CH3CH2I* → CH3CHI* + H* on Ir(111) already carrying 2.9 × 10¹⁴ PF3/cm², periodic surface cell of 1.03 square nanometres
functional: RPBE//rev-vdW-DF2
remark: an adsorbed state may be short-lived; further bonds break past the saddle
activation energy of the reverse reaction from the separately adsorbed products: 0.65 eV

reaction H2* → 2 H* on Al-terminated Al3Ta(110) precovered with 21.5 H per nm², periodic surface cell of 1.4 square nanometres
functional: rev-vdW-DF2
remark: this method missed its lab check on clean surfaces' barriers; the layer rearranges into a higher form than its reference, and a lower one may exist; the barrier may be too high, as the path starts above the reactants' lowest state; the layer is metastable; the products may have a lower form, or attract
activation energy of the reverse reaction from the separately adsorbed products: 0.70 eV

the reaction NiCl2* → NiCl* + Cl* on Al/Ni-terminated NiAl(110) precovered with 22.4 Ni per nm², 0.94 nm² cell
functional: r2SCAN+rVV10//rev-vdW-DF2
remark: the same calculation in rev-vdW-DF2 missed its lab check on clean surfaces' barriers; the surface itself rearranges; may include the slab's own magnetism; the layer rearranges into a higher form than its reference, and a lower one may exist; an adsorbed state may be short-lived; the layer rearranges into a lower form than its reference; the saddle has no imaginary mode on a rigid slab; the program warned about an electronic state; the saddle is mainly another motion than the bond's breaking
activation energy of the reverse reaction from the separately adsorbed products: 0.11 eV

reaction Si2H6* → 2 SiH3* on Si-terminated PtSi(011) (axes b < a < c) precovered with 15.8 Si per nm², periodic surface cell of 1.58 square nanometres
functional: RPBE//rev-vdW-DF2
remark: the surface itself rearranges; the layer rearranges into a lower form than its reference; the search may have missed a lower arrangement of the layer
activation energy of the reverse reaction from the separately adsorbed products: 2.46 eV

SiH3Cl* dissociation into SiH2Cl* and H* on the Si-terminated (112) surface of tetragonal WSi2 with 18.5 preadsorbed W atoms per nm², periodic surface cell of 1.24 square nanometres
functional: rev-vdW-DF2
remark: this method missed its lab check on clean surfaces' barriers; an adsorbed state may be short-lived; the surface itself rearranges; the layer rearranges into a higher form than its reference, and a lower one may exist; the layer is metastable; only an estimate, as no saddle converged; a reactant or product has no intact minimum
activation energy of the reverse reaction from the separately adsorbed products: 1.44 eV

the reaction HCOOH* → HCO* + OH* on Ru(0001) precovered with 2.5 acac per nm², 1.59 nm² cell, acac: acetylacetonate
functional: RPBE//rev-vdW-DF2
remark: an adsorbed state may be short-lived; the top lies below the separated reactants or products
activation energy of the reverse reaction from the separately adsorbed products: 0.66 eV

cleavage of SiH4* into SiH3* and H* on CoSi(100) with Co/Si termination and 1.9 preadsorbed EtCp per nm², periodic surface cell of 1.56 square nanometres
functional: optB88-vdW//rev-vdW-DF2
remark: the same calculation in rev-vdW-DF2 missed its lab check on clean surfaces' barriers; the saddle has no imaginary mode on a rigid slab; the saddle is mainly another motion than the bond's breaking
activation energy of the reverse reaction from the separately adsorbed products: 0.34 eV
transition-state energy referenced to the vapor-phase reactant: -1.06 eV

reaction CuI* + H* → Cu* + HI* on Al-terminated θ-CuAl2(001) precovered with 19.2 H per nm², periodic surface cell of 1.46 square nanometres
functional: RPBE//rev-vdW-DF2
remark: the surface itself rearranges; the layer rearranges into a higher form than its reference, and a lower one may exist; the path's real top is probably higher; only an estimate, as no saddle converged
activation energy of the reverse reaction from the separately adsorbed products: 0.77 eV

bond-breaking step SiH4* → SiH3* + H* on fluorine-precovered molybdenum (321), 10.8 F nm⁻², periodic surface cell of 1.11 square nanometres
functional: r2SCAN+rVV10//rev-vdW-DF2
remark: the same calculation in rev-vdW-DF2 missed its lab check on clean surfaces' barriers; the layer rearranges into a higher form than its reference, and a lower one may exist; the saddle has no imaginary mode on a rigid slab
activation energy of the reverse reaction from the separately adsorbed products: 0.53 eV

the reaction Si3H8* → SiH3SiHSiH3* + H* on Si-terminated NbSi2(10-12) precovered with 5.2 I per nm², 1.53 nm² cell
functional: RPBE//rev-vdW-DF2
remark: the surface itself rearranges; the layer rearranges into a higher form than its reference, and a lower one may exist
activation energy of the reverse reaction from the separately adsorbed products: 0.89 eV

SiHI2* → SiI2* + H* on Cl-precovered, Si-terminated Mo3Si(110) (4.4 Cl/nm²), periodic surface cell of 1.35 square nanometres
functional: RPBE//rev-vdW-DF2
activation energy of the reverse reaction from the separately adsorbed products: 0.10 eV